tetragonal MgCo3In2 (P4/mmm) was studied in r2SCAN, where its mean atomic volume equals 15.2 Å³ per atom.